Calculated properties

When Np1 O12 Pu6 (R-3, rhombohedral) is calculated with r2SCAN, with independent particles, the film's extinction coefficient k at 248 nm is 0.52 and the film's refractive index n at 248 nm is 2.47.
When Fe2Pd5 (C2/c) is calculated with r2SCAN, with independent particles, the film's extinction coefficient k at 248 nm is 2.23 and the film's refractive index n at 248 nm is 1.27.
When Cr1 Li1 O4 Ti1 (Imma, orthorhombic) is calculated with r2SCAN+U with the gap of HSE06, with independent particles, the film's extinction coefficient k at 248 nm is 0.18 and the film's refractive index n at 248 nm is 2.49.
When As2 Ni1 O4 (P42/mbc, tetragonal) is calculated with r2SCAN with the gap of HSE06, with independent particles, the film's extinction coefficient k at 248 nm is 0.29 and the film's refractive index n at 248 nm is 2.45.
When Mg1 O5 V2 (Cmcm, orthorhombic) is calculated with r2SCAN+U with the gap of HSE06, with independent particles, the film's extinction coefficient k at 248 nm is 0.09 and the film's refractive index n at 248 nm is 2.21.
When Sr3CaIrO6 (R-3c) is calculated with r2SCAN with the gap of HSE06, with independent particles, the film's extinction coefficient k at 248 nm is 0.29 and the film's refractive index n at 248 nm is 2.11.
We ran r2SCAN+rVV10, with independent particles on Ba8 H1 Rh2 (C2/m, monoclinic) and found that its film's extinction coefficient k at 248 nm is 1.10 and its film's refractive index n at 248 nm is 0.87.
We ran r2SCAN+U with the gap of HSE06, with independent particles on Mn3 Ni2 O8 (Pmn21, orthorhombic) and found that its film's extinction coefficient k at 248 nm is 1.41 and its film's refractive index n at 248 nm is 2.90.